Calculated properties

Au4Ga2ScY (R-3m) by r²SCAN → unscreened Drude plasma frequency ħω_p 5.73 eV, lowest of the three principal unscreened plasma energies 5.40 eV, lowest plasmon excitation energy 12.51 eV, −Re(ε)/Im(ε) at a wavelength of 633 nm 1.1, αs (opaque sample) 30 %, visible light transmittance of a 10 nm film 34 %
HfRu3Ta2 (Cmmm) by r²SCAN → ⟨q_Bader⟩(Hf) 1.58 e, ⟨q_Bader⟩(Ta) 1.17 e, ⟨q_Bader⟩(Ru) -1.31 e
HoNaS2 (R-3m) by r²SCAN → shear elastic modulus 34.6 GPa, tensile modulus 84.6 GPa, Poisson's ratio ν 0.22, density 4.69 g/cm^3, bulk modulus −V(∂P/∂V) 49.4 GPa, universal anisotropy index A^U 0.41
Fe4NbNi15 (P4/mmm) by r²SCAN → 4d-projected local density of states at the Fermi level per eV per niobium atom 0.34, 3d-projected local density of states at the Fermi level per eV per iron atom 0.29, 3d-projected local density of states at the Fermi level per eV per nickel atom 0.58